HSiY [No. 141]
functional: r2SCAN
net magnetic moment: 0.00 μB/atom

InPd5Sb [No. 123]
functional: PBE
density: 10.27 g/cm³
energy above competing phases: -14 meV/atom
cohesive energy: 3.84 eV/atom
states at Fermi level: 0.18 per eV per atom

HgLaPd [No. 189]
functional: PBEsol
logarithmic mean energy of the phonons that couple: 9.1 meV
London penetration depth without defects: 69 nm
coherence length without defects: 726 nm
product of λ and the phonons' mean square energy: 53 meV²

Cl6LiRb2Sc [No. 225]
functional: r²SCAN+rVV10
density: 2.89 g/cm³
energy above competing phases: -18 meV/atom
cohesive energy: 3.96 eV/atom